- vacancy on the C sublattice near the nitrided SiO2/4H-SiC interface on the polar faces, 6.4 Å into the 4H-SiC from interface 1, the Si face, (0001), of 4H-SiC against nitrided SiO2, at a site bonded to 4 Si: HSE06 (remark: one site in one model; this method missed its lab check) vertical level above valence band of 4H-SiC (charge +2 to +1) 2.05 eV, relaxation energy after the vertical transition (charge +2 to +1) 0.61 eV, vertical level above valence band of 4H-SiC (charge +1 to +2) 0.76 eV, relaxation energy after the vertical transition (charge +1 to +2) 0.68 eV, mass-weighted displacement ΔQ between the charge states (+2/+1) 2.2 amu^½ Å